Computed values

We ran r²SCAN+rVV10 on RaSrAs2 [P-6m2] and found that its relative weight of four-phonon processes in the scattering of heat-conducting phonons at room temperature (r2SCAN Boltzmann transport) is 6 % and its lattice contribution to the thermal conductivity at room temperature, maximized over direction (Boltzmann equation, r2SCAN functional) is 3.14 W m-1 K-1.
When Pb₂YSbO₆ [C2/c, No. 15] (temperature: 300) is calculated with DFT-r2SCAN, the relative weight of four-phonon processes in the scattering of heat-conducting phonons at room temperature (r2SCAN Boltzmann transport) is 15 % and the phonon mean-free-path at a normalised accumulated thermal conductivity of 0.5 at room temperature (Peierls–Boltzmann equation, r²SCAN) is 9.9 nm.